{"formula": "trigonal Ti₄CP₂N", "sg": "P3̄m1", "xc": "DFT (r2SCAN)", "formation enthalpy [eV atom⁻¹]": -1.4}